## KAg3ZrSe4 in P-43m
PBEsol results
conduction-band effective mass: 0.26 m0

## LiBa2AgP2 in P-6m2
PET-MAD-S 1.6 (machine-learned potential) results
remark: without LO-TO splitting
highest optical phonon frequency at Γ: 355 cm⁻¹